Calculated properties

Calculations on Bi2Li3Na2Cs [No. 156] with PBEsol yield a formation energy of -0.41 eV per atom.
With LDA, we obtain for NiSr2H5 [No. 107] (remark: doubtful: it includes the strain energy of another functional's geometry) a formation energy of -0.61 eV per atom.
Calculations on NiPd3Au3In2 [Cm] with HSE06 yield a formation energy of -0.37 eV per atom.
With PET-OMat-S+D3(BJ) (machine-learned potential), we obtain for L12 SnPd3 [No. 221] a formation energy of -0.57 eV per atom.